First-principles data

alpha-BeO, substitutional Hf on the Be site
functional: r²SCAN with HSE06 band edges
remark: an unsure finite-size correction; such peaks were too low in GaN
emission peak if radiative (hole capture at charge +1): 4.72 eV

ordered Ga<sub>0.125</sub>Al<sub>0.875</sub>N [Cm], Cr interstitial defect, an ordered alloy
functional: r²SCAN with HSE06 band edges
remark: a lower state may be missing; an unsure finite-size correction; such peaks were too low in GaN
emission peak if radiative (hole capture at charge +1): 2.15 eV

sinoite (Si<sub>2</sub>ON<sub>2</sub>), substitutional Al on the Si site
functional: r²SCAN with HSE06 band edges + a polaron self-interaction correction
remark: such peaks were too low in GaN; this method missed its lab check on levels
emission peak if radiative (electron capture at charge 0): 4.20 eV

ferroelectric orthorhombic HfO<sub>2</sub>, B interstitial defect
functional: r²SCAN with HSE06 band edges
remark: a lower state may be missing; such peaks were too low in GaN
emission peak if radiative (hole capture at charge +1): 2.28 eV

ZnTe [F-43m], Ru on Zn's site
functional: r²SCAN+rVV10 with HSE06 band edges
remark: such peaks were too low in GaN
emission peak if radiative (electron capture at charge 0): 1.01 eV

ordered In<sub>0.75</sub>Al<sub>0.25</sub>As [P-43m], substitutional Fe on the In site, an ordered alloy
functional: r²SCAN+rVV10 with HSE06 band edges
remark: such peaks were too low in GaN; this method missed its lab check on levels
emission peak if radiative (hole capture at charge -1): 0.73 eV

α-Al<sub>2</sub>O<sub>3</sub> [R-3c], W interstitial defect
functional: r²SCAN with HSE06 band edges
remark: a lower state may be missing; an unsure finite-size correction; the guest may have taken a host atom's site; such peaks were too low in GaN
emission peak if radiative (hole capture at charge +2): 1.69 eV

h-BN, substitutional Sr on the B site
functional: r²SCAN+rVV10 with HSE06 band edges
remark: such peaks were too low in GaN; this method missed its lab check on levels
emission peak if radiative (electron capture at charge 0): 2.46 eV

2H-MoSe<sub>2</sub>, substitutional P on the Mo site
functional: r²SCAN+rVV10 with HSE06 band edges
remark: a less sure level; such peaks were too low in GaN; this method missed its lab check on levels
emission peak if radiative (electron capture at charge 0): 0.84 eV

polar orthorhombic ZrO<sub>2</sub>, substitutional Ir on the Zr site
functional: r²SCAN with HSE06 band edges
remark: such peaks were too low in GaN
emission peak if radiative (electron capture at charge 0): 1.97 eV

β-Ga<sub>2</sub>O<sub>3</sub>, Ti interstitial defect
functional: r²SCAN with HSE06 band edges
remark: a lower state may be missing; an unsure finite-size correction; such peaks were too low in GaN
emission peak if radiative (hole capture at charge +3): 1.69 eV

ScAl7N8 [Cm], C on Al's site, an ordered alloy, on the 2a site with 4 N neighbours at a mean 1.91 Å
functional: r²SCAN with HSE06 band edges
remark: such peaks were too low in GaN; this method missed its lab check on levels
emission peak if radiative (hole capture at charge -1): 2.23 eV